Calculated properties

* monoclinic intermetallic NiAl2 (100) [C2/m], thickness t = 6.3 Å: DFT (LDA) density of electronic states g(E) within roughly 0.2 eV on either side of the Fermi level 0.416 states/eV per atom
* fluorite-type PtAl2 (110) [Fm-3m], thickness t = 10.4 Å: DFT-PBEsol density of electronic states g(E) within roughly 0.2 eV on either side of the Fermi level 0.452 states/eV per atom
* tetragonal lanthanum nickel germanide (LaNi2Ge2) [I4/mmm]: DFT (LDA) density of electronic states g(E) within roughly 0.2 eV on either side of the Fermi level 0.768 states/eV per atom
* orthorhombic hafnium titanium nitride (Hf2TiN3) [Immm], (001) facet, thickness t = 4.7 Å: DFT-PBE density of electronic states g(E) within roughly 0.2 eV on either side of the Fermi level 0.764 states/eV per atom
* monoclinic indium copper oxide (In3Cu5O4) [P2], (100) facet, thickness t = 9.0 Å: DFT-PBE density of electronic states g(E) within roughly 0.2 eV on either side of the Fermi level 0.073 states/eV per atom
* rhombohedral Si5CGe4 (11-20) [R3m], thickness t = 7.5 Å: DFT-r2SCAN density of electronic states g(E) within roughly 0.2 eV on either side of the Fermi level 0.217 states/eV per atom
* TiS [P63/mmc], (10-10) surface, 11.3 Å film: DFT-PBE density of electronic states g(E) within roughly 0.2 eV on either side of the Fermi level 0.880 states/eV per atom
* cubic iron silicide (FeSi2) [Fm-3m], (111) facet, thickness t = 9.3 Å: DFT-PBE density of electronic states g(E) within roughly 0.2 eV on either side of the Fermi level 0.712 states/eV per atom, maximum local spin moment 0.000 Bohr magnetons
* Li [Fm-3m], (110) surface, 6.1 Å film: DFT-r2SCAN density of electronic states g(E) within roughly 0.2 eV on either side of the Fermi level 0.533 states/eV per atom
* vulcanite (CuTe) [Pmmn], sheet, 1 layer: PBE+D3(BJ) density of electronic states g(E) within roughly 0.2 eV on either side of the Fermi level 0.317 states/eV per atom
* Y2C electride [R-3m]: DFT-PBE density of electronic states g(E) within roughly 0.2 eV on either side of the Fermi level 0.911 states/eV per atom, average Fermi velocity 2.180 10⁵ m/s
* orthorhombic Pd2GeSi [Pmn21]: DFT-PBE density of electronic states g(E) within roughly 0.2 eV on either side of the Fermi level 0.260 states/eV per atom
* chromium antimonide (CrSb), film with its surfaces parallel to the (10-10) planes, ≈10 Å thick, Sb → P substitution at the outermost Sb sites: DFT-PBEsol density of electronic states g(E) within roughly 0.2 eV on either side of the Fermi level 0.526 states/eV per atom, spin polarization around the Fermi energy 68.98 %, maximum local spin moment 3.666 Bohr magnetons
* orthorhombic hafnium titanium nitride (HfTiN2) [Pmmn], (010) facet, thickness t = 8.8 Å: DFT-PBEsol density of electronic states g(E) within roughly 0.2 eV on either side of the Fermi level 0.435 states/eV per atom
* trigonal copper hafnium phosphide (Cu2HfP2) [P-3m1]: RPBE density of electronic states g(E) within roughly 0.2 eV on either side of the Fermi level 0.123 states/eV per atom
* PtGe2 [Pnnm]: revPBE density of electronic states g(E) within roughly 0.2 eV on either side of the Fermi level 0.338 states/eV per atom
* D022 TaAl3: rev-vdW-DF2 density of electronic states g(E) within roughly 0.2 eV on either side of the Fermi level 0.161 states/eV per atom, average Fermi velocity 3.422 10⁵ m/s
* Ti, film with its surfaces parallel to the (0001) planes, ca. 12 Å thick: DFT-PBE density of electronic states g(E) within roughly 0.2 eV on either side of the Fermi level 0.948 states/eV per atom
* cubic cobalt nickel germanide (Co2NiGe) [Fm-3m], (110) facet, thickness t = 5.9 Å: DFT-PBEsol (remark: doubtful) density of electronic states g(E) within roughly 0.2 eV on either side of the Fermi level 1.229 states/eV per atom
* PtAl [P4/mmm], (110) surface, 6.8 Å film: DFT-PBE density of electronic states g(E) within roughly 0.2 eV on either side of the Fermi level 0.419 states/eV per atom
* MoReS4 [Pmma], sheet, 3 layers: optB88-vdW density of electronic states g(E) within roughly 0.2 eV on either side of the Fermi level 0.473 states/eV per atom
* 1T-TiTe2 [P-3m1], 2D sheet, 1L: DFT (LDA) density of electronic states g(E) within roughly 0.2 eV on either side of the Fermi level 0.465 states/eV per atom
* Au [Fm-3m]: r2SCAN+D3(BJ) density of electronic states g(E) within roughly 0.2 eV on either side of the Fermi level 0.268 states/eV per atom, average Fermi velocity 14.29 10⁵ m/s
* PdNiGe2 [Pmc21], (010) surface, 6.0 Å film: BLYP density of electronic states g(E) within roughly 0.2 eV on either side of the Fermi level 0.495 states/eV per atom